Simulation summary

Within DFT (r2SCAN), Ti2FeCo3 in No. 164 is found to have an interband ε2 (3 eV) of 27 and an interband ε2 (5 eV) of 8.1.

Within r2SCAN+U, Ba2Pb2YCu3O8 in No. 17 is found to have a field gradient Vzz (Y) of -1.52 ×10²¹ V/m² and a field gradient's asymmetry (Y) of 0.41.

Within DFT (r2SCAN), CdAlIO6 in No. 163 is found to have a formation energy of -1.43 eV/atom.

Within DFT (r2SCAN), CaTcO4Br in No. 12 is found to have an electron density of states mass of 4.8 m_e, an effective density of conduction states at 300 K of 2.6e+20 per cm³, a distance to the next conduction band of 0.02 eV, a hole mass of 10 m_e, a hole density of states mass of 9.9 m_e and an effective density of valence states at 300 K of 7.9e+20 per cm³.